With SevenNet-0 (machine-learned potential), we obtain for NaGeO6I (P312) a formation enthalpy of -1.09 eV per atom.
With hybrid DFT (HSE06), we obtain for CuHf₃ (P4/mmm) a bulk modulus K of 113 GPa.
With DFT (PBEsol), we obtain for GaInCdSe₂Te₂ (C2) (3 GPa) (remark: without LO-TO splitting) a maximum zone-center phonon frequency (no LO-TO splitting) of 245 cm-1.
Calculations on Al3B2P3As2 (R3m) with r²SCAN+SOC (remark: doubtful: it includes the strain energy of another functional's geometry) yield a formation enthalpy of -0.31 eV per atom.